Simulation summary

H3O⁺-mediated hydrolytic rupture of the Ti–N bond of the oxidized titanium nitride surface model TiF3-NH2 in aqueous acid (microsolvated by 3 additional H2O, c(etchant) = 1 mol/L, bond hydrolysis) was studied in ωB97M-V/C-PCM//B3LYP-D4 (remark: this method missed its lab check; the change with temperature is unreliable; the metal has fewer neighbors than in many solids, so may react far more easily than its film; the metal may hold too few waters; ωB97M-V's barriers on metals are below measured ones), where its log10 of the Eyring rate constant per bond (s⁻¹) at 80 °C and 1 M etchant equals 3.0 and its log10 of the Eyring rate constant per bond (s⁻¹) at 160 °C and 1 M etchant equals 5.0.

SiH2Cl2 on Cl-precovered Cu(100) c(2×2) (0.5 ML Cl, fourfold hollow sites) (molecular adsorption, coverage 0.99 nm⁻²) was studied in vdW-DF2 (remark: not checked against measurements), where its adsorption energy, defined as E(adsorbate/surface) − E(surface) − E(free adsorbate) equals -0.33 eV.

A Hf atom (bonded to 3 N and 5 C, and to F of the surface) of intact adsorbed HfCp(NMe2)3 on F–Si(100)(2×1) with one Si–F bond per dimer atom (adsorbed at an areal density of 0.85/nm²) was studied in PBEsol ΔSCF on r²SCAN+rVV10 geometries (remark: its lab check passed, but had no case like this; partly dissociated, with a bond stretched by over 18%; its calibration, in a metal, may not carry over; at best metastable, as a reacted form is lower; less sure for a transition metal in a compound), where its Hf 4f7/2 BE (vs. E_vac of the adsorbate-free surface, one-point calibration to experiment) equals 21.60 eV.

one lithium atom on free-standing monolayer 1H-WSe2 with a vacancy of one tungsten and all its six selenium neighbours (adatom at its binding site) was studied in r²SCAN+rVV10, where its minimum Li–Se separation equals 3.17 Å.